First-principles data

Crystal; System; Method; Remark; Result
short-circuited W(110)/Pca2_1-Hf0.5Zr0.5O2(001)/W(110) heterostructure; abrupt-interface single-domain slab with 8 cation planes, ordered cation arrangement, film lattice imposed in plane on bcc W, zero of polarization at cubic fluorite, 1/2 N inserted at the top interface per topmost cation, P toward the top electrode; TASK on r²SCAN+rVV10 geometries; the same calculation in HSE06 missed its lab check; "electron barrier height for polarization directed away from the interface 1.93 eV; n-type Schottky barrier with polarisation pointing towards the interface 2.21 eV; hole injection barrier at the electrode from which the polarization points away 3.41 eV; hole barrier height for polarization directed toward the interface 3.14 eV"
shorted SrRuO3(001)/BaTiO3(001)/SrRuO3(001) MFM stack (tetragonal P4mm ferroelectric, RuO2 electrode termination); 17 cation planes thick, ending in BaO, cubic perovskite SrRuO3 strained to fit the film, abrupt single-domain model, with Ca in place of all the outermost cations at its top interface, polarized away from the top interface; PBEsol on r²SCAN+rVV10 geometries; "the same calculation in HSE06 missed its lab check; sensitive to spin; a band edge is near the Fermi level in r2SCAN+rVV10, so carriers may spill into the film"; "electron barrier height for polarization directed away from the interface 0.79 eV; n-type Schottky barrier with polarisation pointing towards the interface 0.08 eV; hole injection barrier at the electrode from which the polarization points away 1.01 eV; hole barrier height for polarization directed toward the interface 1.73 eV"
wurtzite Al0.67Sc0.33N(0001) thin-film capacitor with its top and bottom Pt(111) electrodes shorted together; 8 cation planes thick, ordered alloy with zigzag chains of the rarer cation, fcc Pt strained to fit the film, abrupt single-domain model, with 2/3 N added for each outermost cation at its top interface, polarized toward the top interface; HSE06 band edges on the r²SCAN+rVV10 line-up; this method missed its lab check; "electron barrier height for polarization directed away from the interface 2.15 eV; n-type Schottky barrier with polarisation pointing towards the interface 2.56 eV; hole injection barrier at the electrode from which the polarization points away 2.06 eV; hole barrier height for polarization directed toward the interface 1.65 eV"
wurtzite AlN(0001) sandwiched between short-circuited Ti(0001) electrodes; 8 cation planes thick, hcp Ti strained to fit the film, single domain; PBEsol in Quantum ESPRESSO on r²SCAN+rVV10 geometries; "the same calculation in HSE06 missed its lab check; the electrode is strained by up to 5.9%; an interface reacted"; "electron barrier height for polarization directed away from the interface 1.69 eV; n-type Schottky barrier with polarisation pointing towards the interface 2.67 eV; hole injection barrier at the electrode from which the polarization points away 2.55 eV; hole barrier height for polarization directed toward the interface 1.56 eV"
short-circuited Hf(0001)/Pca2_1-Hf0.5Zr0.5O2(001)/Hf(0001) heterostructure; 8 cation layers, ordered alloy, hcp Hf strained to match the film, abrupt interfaces, single domain, polarization referenced to cubic fluorite; TASK on r²SCAN+rVV10 geometries; "the same calculation in HSE06 missed its lab check; the electrode is strained by up to 5.1%"; "electron barrier height for polarization directed away from the interface 1.20 eV; n-type Schottky barrier with polarisation pointing towards the interface 1.59 eV; hole injection barrier at the electrode from which the polarization points away 4.15 eV; hole barrier height for polarization directed toward the interface 3.76 eV"
shorted SrVO3(001)/KNbO3(001)/SrVO3(001) MFM stack (tetragonal P4mm ferroelectric, VO2 electrode termination); tFE = 17 cation layers, KO-terminated, cubic perovskite SrVO3 strained to the FE lattice, sharp interfaces, single domain; spin-polarized r²SCAN+rVV10 on geometries relaxed without spin; "the same calculation in HSE06 missed its lab check; sensitive to the k-mesh; sensitive to spin; carriers spilled into the film in r2SCAN+rVV10, so barriers and fields reflect a pinned band edge, not the interface"; "electron barrier height for polarization directed away from the interface 0.21 eV; n-type Schottky barrier with polarisation pointing towards the interface -0.10 eV; hole injection barrier at the electrode from which the polarization points away 1.77 eV; hole barrier height for polarization directed toward the interface 2.08 eV"
shorted PbTiO3-based FeCAP (P4mm phase, (001) orientation) with Pt(001) electrodes; abrupt interfaces, fcc Pt metal strained to match a single-domain, PbO-terminated film of 17 cation planes, biaxial film strain -1%; HSE06 band edges on the r²SCAN+rVV10 line-up; this method missed its lab check; "electron barrier height for polarization directed away from the interface 1.88 eV; n-type Schottky barrier with polarisation pointing towards the interface 1.46 eV; hole injection barrier at the electrode from which the polarization points away 1.07 eV; hole barrier height for polarization directed toward the interface 1.50 eV"
shorted FeCAP made of (111)-oriented Pca21 Hf0.5Zr0.5O2 and (0001)-oriented, tungsten-terminated WN electrodes; 6 cation layers thick, ordered alloy, NiAs-type WN strained to match the film, abrupt interfaces, single domain, polarization relative to cubic fluorite; RPBE on r²SCAN+rVV10 geometries; the same calculation in HSE06 missed its lab check; "electron barrier height for polarization directed away from the interface 1.20 eV; n-type Schottky barrier with polarisation pointing towards the interface 1.78 eV; hole injection barrier at the electrode from which the polarization points away 2.91 eV; hole barrier height for polarization directed toward the interface 2.33 eV"
w-AlN(0001) capacitor with SrO-terminated SrNbO3(001) electrodes under short-circuit boundary conditions; monodomain film of 8 cation layers, SrNbO3 in the cubic perovskite structure strained to match it, abrupt interfaces; TASK on r²SCAN+rVV10 geometries; "the same calculation in HSE06 missed its lab check; the electrode is strained by up to 5.7%; an electrode reconstructed; sensitive to spin"; "electron barrier height for polarization directed away from the interface 4.76 eV; n-type Schottky barrier with polarisation pointing towards the interface 1.29 eV; hole injection barrier at the electrode from which the polarization points away 1.14 eV; hole barrier height for polarization directed toward the interface 4.62 eV"
shorted FeCAP made of (001)-oriented Pca21 Hf0.5Zr0.5O2 and (111)-oriented, titanium-terminated TiN electrodes; d = 8 cation planes, ordered cation sublattice, B1-phase TiN strained to be commensurate with the film, one domain, abrupt junctions, P referred to the cubic fluorite parent phase; spin-polarized r²SCAN+rVV10 on geometries relaxed without spin; "the same calculation in HSE06 missed its lab check; the film became distorted at an interface"; "electron barrier height for polarization directed away from the interface 0.81 eV; n-type Schottky barrier with polarisation pointing towards the interface 0.51 eV; hole injection barrier at the electrode from which the polarization points away 3.77 eV; hole barrier height for polarization directed toward the interface 4.07 eV"
short-circuited ZrN(111)/Al0.67Sc0.33N(0001)/ZrN(111) capacitor with a wurtzite film and N-terminated electrodes; 8-cation-layer film, minority cations ordered in zigzag chains, NaCl-type ZrN electrodes strained to the film's lattice, monodomain, sharp interfaces; TASK on r²SCAN+rVV10 geometries; "the same calculation in HSE06 missed its lab check; an electrode reconstructed"; "electron barrier height for polarization directed away from the interface 2.45 eV; n-type Schottky barrier with polarisation pointing towards the interface 1.59 eV; hole injection barrier at the electrode from which the polarization points away 1.32 eV; hole barrier height for polarization directed toward the interface 2.18 eV"
short-circuited Mo(110)/Pca2_1-Hf0.5Zr0.5O2(001)/Mo(110) heterostructure; film thickness 8 cation layers, ordered cations, bcc Mo constrained to the film's in-plane lattice, abrupt junctions, one domain, P vs. cubic fluorite, top interface fully La-substituted in its last cation plane and deficient by 1/2 O per cation of that plane, P toward the bottom electrode; HSE06 band edges on the r²SCAN+rVV10 line-up; this method missed its lab check; "electron barrier height for polarization directed away from the interface 2.66 eV; n-type Schottky barrier with polarisation pointing towards the interface 1.87 eV; hole injection barrier at the electrode from which the polarization points away 3.10 eV; hole barrier height for polarization directed toward the interface 3.90 eV"
wurtzite AlN(0001) sandwiched between short-circuited Co(0001) electrodes; 8 cation planes thick, hcp Co strained to fit the film, abrupt single-domain model; PBEsol with a finer k-mesh on r²SCAN+rVV10 geometries; "the same calculation in HSE06 missed its lab check; an electrode reconstructed"; "electron barrier height for polarization directed away from the interface 2.44 eV; n-type Schottky barrier with polarisation pointing towards the interface 2.53 eV; hole injection barrier at the electrode from which the polarization points away 1.78 eV; hole barrier height for polarization directed toward the interface 1.69 eV"
short-circuited LaNiO3(001)/ZrO2(001)/LaNiO3(001) capacitor with a polar Pca2_1 film and LaO-terminated electrodes; 8 cation planes thick, cubic perovskite LaNiO3 strained to fit the film, abrupt single-domain model, polarization counted from cubic fluorite; PBEsol on r²SCAN+rVV10 geometries; "the same calculation in HSE06 missed its lab check; the electrode is strained by up to 5.7%; an electrode reconstructed"; "electron barrier height for polarization directed away from the interface 2.46 eV; n-type Schottky barrier with polarisation pointing towards the interface 2.18 eV; hole injection barrier at the electrode from which the polarization points away 1.34 eV; hole barrier height for polarization directed toward the interface 1.62 eV"
short-circuited IrO2(101)/AlN(0001)/IrO2(101) capacitor with a wurtzite film and O-terminated electrodes; 8 cation layers, rutile IrO2 strained to match the film, single-domain state; spin-polarized r²SCAN+rVV10 on geometries relaxed without spin; "the same calculation in HSE06 missed its lab check; an electrode reconstructed; an interface reacted"; "electron barrier height for polarization directed away from the interface 3.45 eV; n-type Schottky barrier with polarisation pointing towards the interface 3.03 eV; hole injection barrier at the electrode from which the polarization points away 1.46 eV; hole barrier height for polarization directed toward the interface 1.88 eV"
shorted FeCAP made of (001)-oriented Pca21 Hf0.5Zr0.5O2 and (111)-oriented, nitrogen-terminated VN electrodes; d = 8 cation planes, ordered cation sublattice, B1-phase VN strained to be commensurate with the film, one domain, abrupt junctions, P referred to the cubic fluorite parent phase; PBEsol on r²SCAN+rVV10 geometries; "the same calculation in HSE06 missed its lab check; an electrode reconstructed; sensitive to spin"; "electron barrier height for polarization directed away from the interface 1.68 eV; n-type Schottky barrier with polarisation pointing towards the interface 2.64 eV; hole injection barrier at the electrode from which the polarization points away 2.42 eV; hole barrier height for polarization directed toward the interface 1.47 eV"
short-circuited Ru(0001)/Pca2_1-Hf0.5Zr0.5O2(111)/Ru(0001) heterostructure; 6 cation planes thick, ordered alloy, hcp Ru strained to fit the film, abrupt single-domain model, polarization counted from cubic fluorite, with La in place of all the outermost cations and 1/2 O removed for each outermost cation at its top interface, polarized away from the top interface; PBEsol with a finer k-mesh on r²SCAN+rVV10 geometries; the same calculation in HSE06 missed its lab check; "electron barrier height for polarization directed away from the interface 2.18 eV; n-type Schottky barrier with polarisation pointing towards the interface 1.69 eV; hole injection barrier at the electrode from which the polarization points away 1.81 eV; hole barrier height for polarization directed toward the interface 2.30 eV"
wurtzite AlN(0001) thin-film capacitor with its top and bottom Mo(110) electrodes shorted together; tFE = 8 cation layers, Mo (bcc) strained to the FE, abrupt interfaces, single domain; LDA on r²SCAN+rVV10 geometries; the same calculation in HSE06 missed its lab check; "electron barrier height for polarization directed away from the interface 1.95 eV; n-type Schottky barrier with polarisation pointing towards the interface 2.53 eV; hole injection barrier at the electrode from which the polarization points away 2.39 eV; hole barrier height for polarization directed toward the interface 1.81 eV"
short-circuited Au(111)/Pca2_1-Hf0.5Zr0.5O2(001)/Au(111) heterostructure; 8 cation layers, ordered cation arrangement, fcc gold pseudomorphic to the film, single ferroelectric domain, abrupt junctions, P relative to centrosymmetric cubic fluorite; TASK on r²SCAN+rVV10 geometries; "the same calculation in HSE06 missed its lab check; an electrode reconstructed"; "electron barrier height for polarization directed away from the interface 3.35 eV; n-type Schottky barrier with polarisation pointing towards the interface 3.31 eV; hole injection barrier at the electrode from which the polarization points away 2.06 eV; hole barrier height for polarization directed toward the interface 2.10 eV"
CoSi2(001)/Pca2_1-Hf0.5Zr0.5O2(001)/CoSi2(001) junction in short circuit with Si termination of both electrodes; 10 cation planes across the film, ordered alloy configuration, misfit taken up by straining the fluorite-type CoSi2, abrupt single-domain approximation, P measured from cubic fluorite; r²SCAN+rVV10; "the same calculation in HSE06 missed its lab check; the electrode is strained by up to 5.1%"; "electron barrier height for polarization directed away from the interface 1.56 eV; n-type Schottky barrier with polarisation pointing towards the interface 1.51 eV; hole injection barrier at the electrode from which the polarization points away 3.03 eV; hole barrier height for polarization directed toward the interface 3.08 eV"
shorted SrMoO3(001)/BaTiO3(001)/SrMoO3(001) MFM stack (tetragonal P4mm ferroelectric, MoO2 electrode termination); tFE = 17 cation layers, BaO-terminated, cubic perovskite SrMoO3 strained to the FE lattice, sharp interfaces, single domain; TASK on r²SCAN+rVV10 geometries; "the same calculation in HSE06 missed its lab check; carriers spilled into the film in r2SCAN+rVV10, so barriers and fields reflect a pinned band edge, not the interface"; "electron barrier height for polarization directed away from the interface 0.30 eV; n-type Schottky barrier with polarisation pointing towards the interface -0.34 eV; hole injection barrier at the electrode from which the polarization points away 2.30 eV; hole barrier height for polarization directed toward the interface 2.94 eV"
shorted SrRuO3(001)/PbTiO3(001)/SrRuO3(001) MFM stack (tetragonal P4mm ferroelectric, RuO2 electrode termination); abrupt interfaces, cubic perovskite SrRuO3 strained to match a single-domain, PbO-terminated film of 17 cation planes, biaxial film strain -2%; spin-polarized r²SCAN+rVV10 on geometries relaxed without spin; "the same calculation in HSE06 missed its lab check; sensitive to spin; carriers spilled into the film in r2SCAN+rVV10, so barriers and fields reflect a pinned band edge, not the interface"; "electron barrier height for polarization directed away from the interface 1.41 eV; n-type Schottky barrier with polarisation pointing towards the interface -0.26 eV; hole injection barrier at the electrode from which the polarization points away 0.64 eV; hole barrier height for polarization directed toward the interface 2.31 eV"
wurtzite Al0.67Sc0.33N(0001) thin-film capacitor with its top and bottom Al(111) electrodes shorted together; 8 cation planes thick, ordered alloy with zigzag chains of the rarer cation, fcc Al strained to fit the film, abrupt single-domain model, with 1/3 O added for each outermost cation at its top interface, polarized away from the top interface; TASK on r²SCAN+rVV10 geometries; "the same calculation in HSE06 missed its lab check; an electrode reconstructed"; "electron barrier height for polarization directed away from the interface 2.43 eV; n-type Schottky barrier with polarisation pointing towards the interface 1.43 eV; hole injection barrier at the electrode from which the polarization points away 1.27 eV; hole barrier height for polarization directed toward the interface 2.27 eV"
a shorted capacitor of monoclinic (P21/c) HfO2 (001) between Mo(110) electrodes; 8 cation planes thick, clamped to the polar phase's lattice, twofold axis a along the polar phase's long axis, bcc Mo strained to fit the film, abrupt single-domain model; RPBE on r²SCAN+rVV10 geometries; the same calculation in HSE06 missed its lab check; "two-interface average electron barrier Φe 1.20 eV; hole injection barrier averaged over the top and bottom electrodes 3.01 eV"